First-principles data

Compound	Space group	Functional	abs. cross section per particle volume (small sphere in water, 400–700 nm) [μm²/μm³]	abs. cross section per particle volume (small sphere in water, 700–1350 nm) [μm²/μm³]
La2Cu4ZnGa3	P-4m2, no. 115	r²SCAN	25	5.0
ordered Ba0.5Ca0.5Cu	Amm2, no. 38	r²SCAN	34	7.4
Sc2HfTiN4	P2/m, no. 10	r²SCAN	32	11
YFeGe	I4/mmm, no. 139	r²SCAN	17	6.6
Ba2PdCu	P2_1/m, no. 11	r²SCAN	22	8.5
NbFe2Pt	P4/mmm, no. 123	r²SCAN	7.7	3.0
NiPdAs	P4/nmm, no. 129	r²SCAN	17	8.5
Ni2TaGa	Fm-3m, no. 225	r²SCAN	9.3	7.1
Y2TaRh4Ge3	P-4m2, no. 115	r²SCAN	14	5.7
Co3InGe2	P6/mmm, no. 191	r²SCAN	16	4.8
Cu2Zn8Al	C2/m, no. 12	r²SCAN	9.3	1.4
La2Ru2In	Immm, no. 71	r²SCAN	13	4.8
ScHfAl	I4mm	r²SCAN	16	4.9
LaMg11Zn	C2/m, no. 12	r²SCAN	11	2.6
BaSrCuSi3	Fmmm, no. 69	r²SCAN	11	5.9
La5Rh2Pt2	Cmce, no. 64	r²SCAN	16	4.8
Ag2Au2In	C2/m	r²SCAN	22	1.8
Au8GaSb2	C2/m	r²SCAN	16	3.2
ZrRhGe2	Pbam, no. 55	r²SCAN	12	5.7
CuSb2S4	Fd-3m, no. 227	r²SCAN	6.3	2.9
PtCuAu2	R3m	r²SCAN	22	3.6
BaYPt2Zn2	P-3m1, no. 164	r²SCAN	24	5.4
La2AgAu	Pmn2_1, no. 31	r²SCAN	27	5.2
V6NiPd	Pm-3	r²SCAN	11	2.6
HfZrCSb	P6_3mc, no. 186	r²SCAN	17	5.5
FeCo7	P4/mmm, no. 123	r²SCAN	15	4.2
CaLaIn	P6_3/mmc, no. 194	r²SCAN	21	4.3
BaCuAgSn2	I-4m2	r²SCAN	18	10
Mg2Rh3In3	Immm	r²SCAN	19	7.1
ScZr2SnC	P4/mmm, no. 123	r²SCAN	12	5.2
Fe4Ni3	I4/mmm	r²SCAN	16	5.0
Hf2GaAs3	P-4m2, no. 115	r²SCAN	10	7.7